DFT results

Formula & Symmetry & Functional & Remark & ΔEf [eV/atom] \\
\hline
niobium titanium carbide NbTi3C4 & Pmmm & DFT (PBE) & doubtful: it includes the strain energy of another functional's geometry & -0.85 \\
ordered Mg0.5Cd0.5S0.5Te0.25Se0.25 & Pm & r2SCAN meta-GGA & doubtful: it includes the strain energy of another functional's geometry & -1.06 \\